At the r2SCAN+rVV10 level, a surface Ir atom (bonded to 9 Ir, and to N of the adsorbate; 0.1 Å above the adsorbate-free surface's top heavy atom; one of 3 alike) beside the adsorbed product of the step NMe2* → NMe* + CH3* (earlier: NMe2 is adsorbed alone) on bare Ir(111) (coverage 0.98 per nm²) (remark: the product may have lower forms) shows a shortest bond length Ir-Ir of 2.68 Å, a longest bond length Ir-Ir of 2.77 Å and a bond length Ir-N (to the adsorbate) of 2.02 Å.